r²SCAN ΔSCF on r²SCAN+rVV10 geometries gives a surface Hf atom (bonded to 4 O and 2 F, and to F of the adsorbate; 1.0 Å below the adsorbate-free surface's top heavy atom) beside intact adsorbed MoF6 on surface-fluorinated monoclinic HfO2(001) bearing 7.6 bridging fluorine atoms per square nanometer (at a coverage of 0.95/nm²) (remark: its lab check passed, but had no case like this; one of several forms of this termination; the surface is metastable, as it has a lower form; partly dissociated, with a bond stretched by over 18%; its calibration, in a metal, may not carry over; at best metastable, as a reacted form is lower; less sure for a transition metal in a compound) a Hf 4f7/2 BE (vs. E_vac of the adsorbate-free surface, one-point calibration to experiment) of 23.49 eV.